compound, symmetry, system, theory, remark, result
hexagonal La2O3, -, "Cr-on-La substitution, charge 0, spin 3/2, about Cs symmetry, nucleus: La with 7 O at 2.34 to 2.74 Å, 3.38 Å from the atom with the most spin, mean of 3 alike", DD-PBE0 on HSE06 geometries, -, integrated spin magnetization in the atom's Voronoi volume 0.003 electrons
4H-SiC, -, "pair made of a vanadium-on-Si substitution and a Sc-on-Si substitution, 4H polytype, charge -1, spin 1/2, on the quasi-cubic site of Si and the quasi-cubic site of Si, about C1 symmetry, nucleus: Sc with 4 C at 2.10 to 2.14 Å, part of the defect, 3.09 Å from the atom with the most spin", DD-PBE0 on HSE06 geometries, -, integrated spin magnetization in the atom's Voronoi volume -0.006 electrons
C-type Y2O3, -, "pair made of a Hf-on-Y substitution and a F-on-O substitution, charge -1, spin 1/2, on the Y site with 6 O at a mean 2.28 Å, about C1 symmetry, nucleus: Y with 6 O at 2.23 to 2.36 Å, 3.76 Å from the atom with the most spin", PBEsol on HSE06 geometries, -, integrated spin magnetization in the atom's Voronoi volume 0.112 electrons
zinc-blende GaP, "F-43m, #216", "pair made of a Te-on-P substitution and a Si-on-Ga substitution, charge +1, spin 1/2, about C3v symmetry, nucleus: Si with 3 P at 2.24 Å and 1 Te at 2.87 Å, part of the defect and with the most spin", HSE06 hybrid DFT, this charge is never the stable one, integrated spin magnetization in the atom's Voronoi volume 0.411 electrons; s-projected spin magnetization within the atom's PAW sphere 0.027 electrons; Np↑ − Np↓ in the atom's PAW sphere 0.135 electrons; atomic d spin population ρd (PAW sphere) 0.007 electrons
rutile SnO2, P42/mnm, "Pd on Sn's site, charge -1, spin 1/2, about C2h symmetry, nucleus: Sn with 6 O at 1.99 to 2.08 Å, 3.72 Å from the atom with the most spin, mean of 2 alike", PBEsol on HSE06 geometries, -, integrated spin magnetization in the atom's Voronoi volume 0.003 electrons
alpha-Al2O3, "R-3c, #167", "interstitial Co, charge +2, spin 3/2, about Ci symmetry, nucleus: Al with 6 O at 1.83 to 2.01 Å, 3.69 Å from the atom with the most spin, mean of 2 alike", r²SCAN on HSE06 geometries, -, integrated spin magnetization in the atom's Voronoi volume 0.002 electrons
beta-Si3N4, "P6_3/m, #176", "pair made of a Si-on-N antisite defect and an Al-on-Si substitution, charge +1, spin 1/2, on the N site with 3 Si at a mean 1.73 Å, about C1 symmetry, nucleus: Si with 1 N at 1.92 Å, 2 Si at 2.21 Å and 1 Al at 2.49 Å, part of the defect and with the most spin", PBEsol on HSE06 geometries, this charge is never the stable one, integrated spin magnetization in the atom's Voronoi volume 0.439 electrons
sinoite (Si2N2O), -, "Cr-on-Si substitution, charge -1, spin 3/2, about C1 symmetry, nucleus: Si with 1 O at 1.64 Å and 3 N at 1.69 to 1.74 Å, 2.99 Å from the atom with the most spin", HSE06 hybrid DFT, -, integrated spin magnetization in the atom's Voronoi volume 0.009 electrons; s-projected spin magnetization within the atom's PAW sphere 0.003 electrons; Np↑ − Np↓ in the atom's PAW sphere 0.004 electrons; atomic d spin population ρd (PAW sphere) 0.001 electrons
hafnon (HfSiO4), -, "pair made of interstitial H and a B-on-Si substitution, charge -1, spin 1/2, about C1 symmetry, nucleus: Hf with 8 O at 2.10 to 2.35 Å, 3.41 Å from the atom with the most spin", DD-PBE0 on HSE06 geometries, this charge is never the stable one, integrated spin magnetization in the atom's Voronoi volume 0.018 electrons
Ge-I, -, "substitutional W dopant, at the measured lattice, charge 0, spin 1, about Td symmetry, nucleus: W with 4 Ge at 2.48 Å, part of the defect and with the most spin", DD-PBE0 on HSE06 geometries, -, integrated spin magnetization in the atom's Voronoi volume 1.602 electrons
bixbyite In2O3, "Ia-3, #206", "Ag-on-In substitution, charge +1, spin 1/2, on the In site with 6 O at a mean 2.18 Å, about Ci symmetry, nucleus: Ag with 6 O at 2.04 to 2.24 Å, part of the defect and with the most spin", r²SCAN on HSE06 geometries, -, integrated spin magnetization in the atom's Voronoi volume 0.300 electrons
zinc-blende Si0.5Ge0.5, -, "Ni-on-Si substitution, an ordered alloy, charge -1, spin 1/2, about Cs symmetry, nucleus: Ge with 1 Ni at 2.35 Å and 3 Si at 2.39 to 2.44 Å, 2.35 Å from the atom with the most spin, mean of 2 alike", HSE06 hybrid DFT, not the lowest state that a search found; not HSE06's ground state, integrated spin magnetization in the atom's Voronoi volume 0.038 electrons; s-projected spin magnetization within the atom's PAW sphere 0.011 electrons; Np↑ − Np↓ in the atom's PAW sphere 0.004 electrons; atomic d spin population ρd (PAW sphere) -0.001 electrons
zinc-blende GaAs, F-43m, "As on Ga's site next to Ga on As's site, charge +1, spin 1/2, about Cs symmetry, nucleus: Ga with 1 Ga at 2.39 Å and 3 As at 2.45 to 2.47 Å, 2.39 Å from the atom with the most spin", PBEsol on HSE06 geometries, probably depends on the cell's size; sensitive to the k-mesh, integrated spin magnetization in the atom's Voronoi volume 0.004 electrons
monoclinic ZrO2, "P2_1/c, #14", "Te-on-O substitution, charge -1, spin 1/2, on the O site with 3 Zr at a mean 2.09 Å, about C1 symmetry, nucleus: Zr with 7 O at 2.04 to 2.39 Å and 1 Te at 3.41 Å, 4.12 Å from the atom with the most spin", r²SCAN on HSE06 geometries, -, integrated spin magnetization in the atom's Voronoi volume 0.032 electrons
wurtzite GaN, P63mc, "Mn on Ga's site next to a vacancy of Ga, charge +2, spin 5/2, about Cs symmetry, nucleus: Mn with 4 N at 1.68 to 1.87 Å, part of the defect and with the most spin", HSE06 hybrid DFT, a state with opposed spins is lower; the ground state is unsure, integrated spin magnetization in the atom's Voronoi volume 2.209 electrons; s-projected spin magnetization within the atom's PAW sphere 0.015 electrons; Np↑ − Np↓ in the atom's PAW sphere 0.002 electrons; atomic d spin population ρd (PAW sphere) 2.160 electrons
ordered Hf0.5Zr0.5O2, "Pc, #7", "pair made of an Y-on-Zr substitution and a F-on-O substitution, polar orthorhombic phase, Hf and Zr in alternate (001) planes, charge -1, spin 1/2, on the O site with 1 Hf and 2 Zr at a mean 2.11 Å, about C1 symmetry, nucleus: Zr with 7 O at 2.07 to 2.22 Å, 3.33 Å from the atom with the most spin", PBEsol on HSE06 geometries, this charge is never the stable one, integrated spin magnetization in the atom's Voronoi volume 0.123 electrons
diamond cubic Si, Fd-3m, "Au on Si's site next to Sn on Si's site, charge +1, spin 1, about C3v symmetry, nucleus: Si with 4 Si at 2.35 to 2.36 Å, 7.72 Å from the atom with the most spin, mean of 6 alike", r²SCAN on HSE06 geometries, the ground state is unsure, integrated spin magnetization in the atom's Voronoi volume 0.015 electrons
monoclinic HfO2, P21/c, "N on O's site next to Ta on Hf's site, charge +1, spin 1/2, on the O site with 3 Hf at a mean 2.08 Å, about C1 symmetry, nucleus: Hf with 6 O at 2.03 to 2.24 Å and 1 N at 2.22 Å, 2.22 Å from the atom with the most spin", DD-PBE0 on HSE06 geometries, this charge is never the stable one, integrated spin magnetization in the atom's Voronoi volume -0.006 electrons
ZrSiO4, "I4_1/amd, #141", "pair made of an Y-on-Zr substitution and an Al-on-Si substitution, charge -1, spin 1/2, about Cs symmetry, nucleus: Si with 4 O at 1.62 to 1.63 Å, 3.51 Å from the atom with the most spin, mean of 2 alike", HSE06 hybrid DFT, -, integrated spin magnetization in the atom's Voronoi volume 0.000 electrons
alpha-quartz SiO2, "P3_221, #154", "pair made of interstitial Li and a B-on-Si substitution, charge -1, spin 1/2, about C1 symmetry, nucleus: Si with 4 O at 1.66 to 1.75 Å and 1 Li at 2.60 Å, with the most spin", HSE06 hybrid DFT, this charge is never the stable one, integrated spin magnetization in the atom's Voronoi volume 0.404 electrons; s-projected spin magnetization within the atom's PAW sphere 0.078 electrons; Np↑ − Np↓ in the atom's PAW sphere 0.093 electrons; atomic d spin population ρd (PAW sphere) 0.027 electrons
wurtzite AlN, P63mc, "Hf on Al's site next to O on N's site, charge +1, spin 1/2, about C1 symmetry, nucleus: Hf with 3 N at 1.99 to 2.10 Å and 1 O at 2.13 Å, part of the defect and with the most spin", r²SCAN on HSE06 geometries, -, integrated spin magnetization in the atom's Voronoi volume 0.339 electrons
C, "Fd-3m, #227", "divacancy, charge -1, spin 1/2, about Cs symmetry, nucleus: C with 4 C at 1.53 to 1.55 Å, 3.88 Å from the atom with the most spin, mean of 2 alike", r²SCAN on HSE06 geometries, may be spin-contaminated, integrated spin magnetization in the atom's Voronoi volume -0.034 electrons
alpha-quartz GeO2, P3121, "Y on Ge's site, charge +1, spin 1, about C1 symmetry, nucleus: Y with 7 O at 2.01 to 2.87 Å, part of the defect, 3.27 Å from the atom with the most spin", HSE06 hybrid DFT, "a lower, rearranged state exists; the ground state is unsure", integrated spin magnetization in the atom's Voronoi volume -0.008 electrons; s-projected spin magnetization within the atom's PAW sphere -0.001 electrons; Np↑ − Np↓ in the atom's PAW sphere -0.004 electrons; atomic d spin population ρd (PAW sphere) -0.009 electrons
zinc-blende InP, "F-43m, #216", "interstitial H, charge 0, spin 1/2, about C3v symmetry, nucleus: In with 4 P at 2.54 to 2.57 Å and 1 H at 2.77 Å, 4.22 Å from the atom with the most spin, mean of 3 alike", HSE06 hybrid DFT, this charge is never the stable one, integrated spin magnetization in the atom's Voronoi volume 0.016 electrons; s-projected spin magnetization within the atom's PAW sphere 0.007 electrons; Np↑ − Np↓ in the atom's PAW sphere 0.009 electrons; atomic d spin population ρd (PAW sphere) 0.002 electrons